First-principles data

Formula & Space group & Theory & La$_2$Te$_2$S–La$_2$Se$_2$S mixing energy (R-3m endmembers as reference) [meV atom⁻¹] \\
\hline
La₂TeSeS & P2/m, monoclinic & SCAN+rVV10 & 1.767 \\